First-principles data

Within PBE, ZrTa2N3 in I4/mmm is found to have a volume of 11.2 Å³ per atom.

Within r2SCAN, the cobalt indium oxide Co3InO6 in R3 is found to have a theoretical band gap of 1.13 eV.

Within PBE, W3TaGe2Si6 in C2/m is found to have a theoretical band gap of 0.00 eV.

Within PET-MAD-S 1.6+D3(BJ) (machine-learned potential), the gallium sulfide GaS in R3m (on the lattice of GaSe) is found to have a lowest optical phonon at the zone centre (negative if imaginary) of 70.47 cm⁻¹.